## trigonal SrIr2P2 (space group No. 145), Pt replacing Ir (site 2 of 2), 1 in 18
optB88-vdW results
theoretical gap between the highest occupied and lowest unoccupied levels: 0.000 eV

## cubic VRu2Zn(110) (space group No. 225), 6.3 Å film
HSE06 results
remark: doubtful: it includes the strain energy of another functional's geometry
E_surf: 2.49 J m⁻²

## orthorhombic LaCo2Zn5 (space group No. 71)
PBEsol results
atomic volume: 15.6 Å3/atom

## trigonal Sc3Rh2PdGa3 (space group No. 157), neutral Ga-on-Rh antisite defect, 27-atom cell
r²SCAN results
N(E) within ~0.4 eV of E_F: 0.578 states/eV per atom